Ru₂NiAl₃ (P4/mmm, No. 123), (110) face, film 4.2 angstroms in thickness | GGA-PBEsol | density of states within about 0.2 eV of the Fermi level: 1.133 states/eV per atom
Ti₅Cu (Cmmm, No. 65) | optB88-vdW | density of states within about 0.2 eV of the Fermi level: 1.561 states/eV per atom
ScNi₃Ga₂ (P6₃/mmc, No. 194), (101̄0) face, film 10.5 angstroms in thickness | r²SCAN | density of states within about 0.2 eV of the Fermi level: 0.605 states/eV per atom
LaIrAuGa2 (P4/nmm) | DFT-LDA | density of states within about 0.2 eV of the Fermi level: 0.706 states/eV per atom
Ta2C (P-31m), (10-11) surface, 10.1 Å film | r²SCAN | density of states within about 0.2 eV of the Fermi level: 0.433 states/eV per atom
Ni₂Se₃ (R3̄c, No. 167) | GGA-PBEsol | density of states within about 0.2 eV of the Fermi level: 0.558 states/eV per atom
MgB (R3̄m, No. 166), (112̄0) face, film 9.4 angstroms in thickness | DFT-LDA (remark: doubtful) | density of states within about 0.2 eV of the Fermi level: 0.335 states/eV per atom
Ta₂NbGa₂ (P4/mbm, No. 127), (100) face, film 10.3 angstroms in thickness | BEEF-vdW | density of states within about 0.2 eV of the Fermi level: 0.708 states/eV per atom